First-principles data

At the r2SCAN + defect scattering theory level, Ar on Al's site near Al on Cu's site in CuAl2 (space group I4/mcm) (remark: not checked against measurements) shows an orientationally averaged specific residual resistivity (dilute limit) of 13.3 μΩ cm per at.%, a dρ_0,a/dc (c → 0) of 14.3 μΩ cm per at.% and an out-of-plane (c-axis) residual resistivity per at.%, dilute limit of 11.3 μΩ cm per at.%.
At the RPBE + defect scattering theory level, Cl at a vacancy of Cu near Cu on Al's site in Cu-Al compound Cu$_2$Al$_3$ (space group No. 164) (replacing one 1a Al atom) (remark: not checked against measurements) shows an orientationally averaged specific residual resistivity (dilute limit) of 28.2 μΩ cm per at.%.
At the LAK + defect scattering theory level, a defect pair of a vacancy on the Re sublattice and a N interstitial in Al-Re compound Al$_6$Re (space group No. 63) (remark: not checked against measurements; only the initial slope, as a whole at.% may add far less; another form has nearly the same energy) shows an orientationally averaged specific residual resistivity (dilute limit) of 148 μΩ cm per at.%.
According to RPBE + defect scattering theory, N at a vacancy of Cu near Cu on Al's site in CuAl (space group C2/m) (replacing one 2d Al atom, cell with β = 125°) (remark: not checked against measurements; probably only metastable against splitting into two defects) has an orientationally averaged specific residual resistivity (dilute limit) of 24.4 μΩ cm per at.%.